First-principles data

Q: What does PET-OMat-S (machine-learned potential) give for Al4PSb3 [P3m1]?
A: The lowest q = 0 optical phonon frequency ν_opt (minus sign if imaginary) is 41.27 1/cm.

Task: estimate the LDA result for O1-NiO2 (applied [1-100]–[0001] shear of +3.6%) (remark: doubtful: it relaxed to a cell whose proportions differ from the given one's by over 8%).
Answer: strain energy E_s 0.479 meV/atom and tangential stress 0.416 GPa

Q: What does PBEsol give for ZrTiW4Mo6 [C2/m]?
A: The average volume per atom is 15.8 Å^3/atom.

Task: estimate the PET-OMAD-S (machine-learned potential) result for Al4C2SSe [I-4].
Answer: G_Hill 63.09 GPa, aggregate Young's modulus Y (VRH) 158.6 GPa, C11 167.4 GPa, C12 73.85 GPa, C13 84.68 GPa and C33 158.1 GPa